Simulation summary

WC predicts that the (010) surface of Sc5SeS5 (P-1) (10.9 Å film) (remark: doubtful: it includes the strain energy of another functional's geometry) has a surface energy of 1.61 J/m2.

HSE06 predicts that rubidium gold selenide (RbAuSe) (#63) has a theoretical widest gap near the Fermi level of 2.648 eV and a theoretical gap between filled and empty levels of 2.648 eV.

LDA gives the Ge$_{\mathrm{Sb}}$ defect in Cs$_3$SbTe$_3$ (#160) (on 1 of 4 sublattice sites) a net spin moment of the cell of 1 μB and a largest spin moment on one atom of 0.324 μB.

HSE06 predicts that a (11-20)-oriented surface of rhombohedral barium bismuthate (12.4 Å thick film) has a mean distance to the nearest neighbour of 2.182 Å, a distance between the film's outermost nuclei of 11.46 Å and a shortest distance between two atoms of 1.978 Å.

HSE06 predicts that a (11-20)-oriented surface of lithium copper chloride (Li$_3$CuCl$_4$) (#160) (7.6 Å thick film) has an electron affinity of 2.01 eV.

HSE06 predicts that the Cu$_{\mathrm{Nb}}^{×}$ defect (next to 10 Co, 2 Cu, 3 Nb and 1 Ta) in ordered Ta$_{0.5}$Nb$_{1.5}$Co$_3$Cu (#8) (36-atom supercell, referenced to the pure elements) (remark: doubtful: it includes the strain energy of another functional's geometry) has a formation energy of 0.39 eV.

PET-OMAD-S (machine-learned potential) predicts that MoWO6 (P4mm) (remark: doubtful: the cell and its end members may not have kept one structure) has an energy of mixing from WO3 and MoO3 in the P4/nmm structure of 2.872 meV/atom.

PBEsol gives a (110)-oriented surface of intermetallic Zr$_2$TiCu (#123) (10.8 Å thick film) a surface energy of 1.83 J/m2.

MS-B86bl predicts that intermetallic ScNiGa (#74) has a density of states within about 0.4 eV of the Fermi level of 0.654 states/eV per atom.

SevenNet-l3i5 (machine-learned potential) gives the v$_{\mathrm{Si}}^{×}$ defect (site 5 of 7) in silicon (#17) (72-atom supercell, referenced to the pure elements) a formation energy of 2.10 eV.

HSE06 gives the Pb$_{\mathrm{Ge}}$ defect (next to 4 Ge) in ordered Ge$_{0.75}$Si$_{0.25}$ (#63) (on 1 of 24 sublattice sites) a theoretical widest gap near the Fermi level of 0.655 eV and a theoretical gap between filled and empty levels of 0.655 eV.

PBEsol predicts that the (001) surface of PtNi2 (I41/amd) (22.0 Å film) has a net magnetic moment of 0.58 μB/atom.

r2SCAN gives intermetallic Ca$_3$Cu$_2$Ga$_9$ (#71) a lattice constant a of 4.261 Å, a lattice constant b of 9.538 Å and a lattice constant c of 12.49 Å.

r2SCAN predicts that HgGeSe (P21/m) (remark: doubtful: it relaxed to a cell whose proportions differ from the given one's by over 8%) has a formation energy of -0.10 eV/atom.

PBEsol gives the v$_{\mathrm{Nb}}^{×}$ defect in niobium tungsten silicide (Nb$_2$WSi$_6$) (#21) (simulation box of 36 atoms) a density of states within about 0.4 eV of the Fermi level of 0.299 states/eV per atom.

r2SCAN gives neutral V_Rh (site 2 of 2) in Nb-Mn-Rh compound NbMnRh6 (P4/mmm, #123) (32-atom supercell) a density of states within about 0.4 eV of the Fermi level of 0.905 states/eV per atom, a spin polarisation near the Fermi level of 9.59 %, a net spin moment of the cell of 15.29 μB and a largest spin moment on one atom of 4.021 μB.

BEEF-vdW gives the Sn$_{\mathrm{Al}}$ defect (site 3 of 3) in intermetallic BaSc$_4$Al$_5$ (#123) (on 1 of 20 sublattice sites) (remark: doubtful: it includes the strain energy of another functional's geometry) a substitution energy of 0.13 eV.

PBEsol predicts that Mo4InGeC2 (P-6m2) has a volume of 13.7 Å³/atom.

HSE06 predicts that a (010)-oriented surface of intermetallic Ti$_4$W (#11) (9.1 Å thick film) has a work function of 4.51 eV.

MACE-MPA-0 (machine-learned potential) gives a (100)-oriented surface of intermetallic Co$_3$Pt (#139) (9.0 Å thick film) a surface energy of 2.32 J/m2.

MACE-MPA-0 (machine-learned potential) predicts that intermetallic PtPd$_2$Ni$_4$ (#160) has a volume of 13.2 Å³/atom.

LDA gives intermetallic Ir$_3$Co (#47) a density of states within about 0.4 eV of the Fermi level of 1.174 states/eV per atom, a spin polarisation near the Fermi level of -5.04 % and a largest spin moment on one atom of 0.970 μB.

r2SCAN predicts that a (001)-oriented surface of intermetallic Rh$_8$Ni (#139) (5.6 Å thick film) has a work function of 4.92 eV.

SG4 predicts that nickel gold tin antimonide (Ni$_2$AuSn$_2$Sb$_2$) (#166) has a density of states within about 0.2 eV of the Fermi level of 0.510 states/eV per atom.

r²SCAN+SOC predicts that the v$_{\mathrm{Zr}}^{×}$ defect (site 3 of 3) in hafnium zirconium nitride (HfZr$_2$N$_3$) (#187) (48-atom supercell, referenced to the pure elements) (remark: doubtful: it includes the strain energy of another functional's geometry) has a formation energy of 4.05 eV.

SOGGA predicts that the C$_{\mathrm{N}}^{×}$ defect in VTi$_3$C$_3$N (#160) (32-atom supercell, referenced to the pure elements) (remark: doubtful: it includes the strain energy of another functional's geometry) has a formation energy of 2.00 eV.

LDA gives the P$_{\mathrm{O}}$ defect in nickel germanate (#227) (on 1 of 32 sublattice sites) a net spin moment of the cell of 29 μB and a largest spin moment on one atom of 1.516 μB.

r2SCAN gives a (010)-oriented surface of indium tin molybdenum oxide (In$_2$SnMoO$_8$) (#65) (10.4 Å thick film) an ionization energy of 7.22 eV.

r2SCAN predicts that ordered CuCNSe$_{0.25}$S$_{0.75}$ (#160) has a formation energy of 0.13 eV/atom.

r2SCAN gives intermetallic Mg$_5$Ag$_6$Cd (#12) (remark: doubtful: the k-mesh, or the interpolation on it, may be too coarse) a lattice constant a of 8.137 Å, a lattice constant b of 14.03 Å and a lattice constant c of 4.666 Å.

PBEsol gives the Hf$_{\mathrm{Zr}}$ defect in Rb$_2$ZrCl$_2$I$_4$ (#12) (on 1 of 4 sublattice sites) a substitution energy of 0.04 eV.

r2SCAN gives the (11-20) surface of ZrCrAlC (P-6m2) (6.1 Å film) a density of states within about 0.2 eV of the Fermi level of 0.559 states/eV per atom, a spin polarisation near the Fermi level of 29.47 % and a largest spin moment on one atom of 2.372 μB.